Computed values

Within r2SCAN, a complex of a Ta atom occupying a Hf lattice site and the H interstitial in ferroelectric orthorhombic HfO2 (minimum-energy configuration at every charge state) (remark: not checked against measurements) is found to have a V_rel (q = -1, EF = VBM) of 2.6 Å^3 and a V_rel (q = -1, EF = CBM) of 0.8 Å^3.